{"compound": "Ca3N2", "space_group": "C2/m", "system": "(100) surface, 12.1 Å film", "method": "HSE06", "theoretical bandgap [eV]": 1.14, "experiment": "bulk Ca3N2 (α, anti-bixbyite, Ia-3): band gap = 1.55 eV"}
{"compound": "monoclinic Ga4InAsSb4", "space_group": "Cm", "system": "(010) slab, 4.3 Å slab", "method": "HSE06", "theoretical bandgap [eV]": 1.62}
{"compound": "Ruddlesden-Popper Sr3Fe2O6", "space_group": "I4/mmm", "system": "(101) surface, 3.7 Å film", "method": "HSEsol", "remark": "not the ground state", "theoretical bandgap [eV]": 3.43}
{"compound": "monoclinic BiCaS2Cl", "space_group": "C2/m", "system": "(100) slab, 13.2 Å slab", "method": "HSE06", "theoretical bandgap [eV]": 2.04}
{"compound": "tetragonal Ni2Pt", "space_group": "I41/amd", "system": "(001) slab, 5.5 Å slab", "method": "PBEsol+DMFT", "theoretical bandgap [eV]": 0.00}
{"compound": "orthorhombic Sn2RhIr3", "space_group": "Pmn21", "method": "HSE06", "theoretical bandgap [eV]": 0.00}
{"compound": "trigonal Be2LiNaP2", "space_group": "P-3m1", "system": "(11-20) slab, 5.5 Å slab", "method": "HSE06", "theoretical bandgap [eV]": 2.01}
{"compound": "tetragonal Zn4PdHf", "space_group": "P4/mmm", "system": "(110) slab, 10.6 Å slab", "method": "HSE06", "theoretical bandgap [eV]": 0.00}
{"compound": "rhombohedral AuSr2O2Cl", "space_group": "R-3m", "method": "DD-RSH-CAM", "theoretical bandgap [eV]": 5.47}
{"compound": "monoclinic CrCuBaTeS2", "space_group": "P21/m", "method": "PBEsol+DMFT", "theoretical bandgap [eV]": 0.74}
{"compound": "orthorhombic TaSr4SbN2O6", "space_group": "Amm2", "method": "HSE06", "theoretical bandgap [eV]": 4.03}
{"compound": "tetragonal Al4CuNiCo2", "space_group": "P4mm", "method": "GAM", "theoretical bandgap [eV]": 0.00}
{"compound": "rhombohedral Y3N2", "space_group": "R-3m", "method": "GAM", "theoretical bandgap [eV]": 0.00}
{"compound": "monoclinic ZnSr2O3", "space_group": "C2/c", "system": "(001) slab, 17.7 Å slab", "method": "HSE06", "theoretical bandgap [eV]": 3.57}
{"compound": "tetragonal InIr2Hf", "space_group": "I4/mmm", "method": "HSE06", "theoretical bandgap [eV]": 0.00}
{"compound": "hexagonal PdPtMg4Ge2", "space_group": "P-6m2", "method": "HSE06", "theoretical bandgap [eV]": 0.00}
{"compound": "tetragonal Al2InIr3", "space_group": "P4/mmm", "system": "(110) slab, 4.2 Å slab", "method": "HSE06", "theoretical bandgap [eV]": 0.00}
{"compound": "tetragonal Mo3WTa2N4", "space_group": "P4mm", "method": "HSEsol", "theoretical bandgap [eV]": 0.00}
{"compound": "orthorhombic Ce2Si7", "space_group": "Cmmm", "system": "(110) slab, 5.7 Å slab", "method": "HSE06", "theoretical bandgap [eV]": 0.00}
{"compound": "tetragonal Al5Cu2Ni2Ru", "space_group": "P4/mmm", "method": "HSE06", "theoretical bandgap [eV]": 0.00}
{"compound": "orthorhombic Al3Cu2NiHf2Sc", "space_group": "Amm2", "method": "HSE06", "theoretical bandgap [eV]": 0.00}
{"compound": "triclinic InAuTe4", "space_group": "P-1", "method": "HSE12s", "remark": "doubtful", "theoretical bandgap [eV]": 0.00}
{"compound": "Co2Ge", "space_group": "Pnma", "system": "(100) surface, 4.9 Å film", "method": "HISS", "theoretical bandgap [eV]": 0.00, "experiment": "bulk Co2Ge (hexagonal, P63/mmc): band gap = 0 eV (metallic, no gap)"}
{"compound": "rhombohedral Mo2W2Ta", "space_group": "R-3m", "system": "(0001) slab, 9.1 Å slab", "method": "PBEsol", "theoretical bandgap [eV]": 0.00}
{"compound": "tetragonal CuHfSi2", "space_group": "P4/nmm", "method": "PBEsol", "theoretical bandgap [eV]": 0.00}
{"compound": "rhombohedral Sr2SeBr2", "space_group": "R-3m", "system": "free-standing 2D crystal, layer count 1", "method": "HSE06+D3", "theoretical bandgap [eV]": 4.47}
{"compound": "Au7Cu2", "space_group": "P-62m", "method": "HSE06", "theoretical bandgap [eV]": 0.00}
{"compound": "CsClF6", "space_group": "R-3m", "system": "(11-20) surface, 14.3 Å film", "method": "HSEsol", "theoretical bandgap [eV]": 4.09}
{"compound": "RhCo3Ni2Al6", "space_group": "C2/m", "system": "(001) surface, 12.2 Å film", "method": "HSE06", "theoretical bandgap [eV]": 0.00}
{"compound": "V12Zn3HgN2", "space_group": "I4mm", "method": "r²SCAN", "theoretical bandgap [eV]": 0.00}
{"compound": "hexagonal Sn3NiPt2La3", "space_group": "P-62m", "system": "(10-10) slab, 13.1 Å slab", "method": "HSE06", "theoretical bandgap [eV]": 0.00}
{"compound": "NaMnCl3", "space_group": "R-3", "system": "(0001) surface, 12.3 Å film", "method": "HSE03", "theoretical bandgap [eV]": 4.91}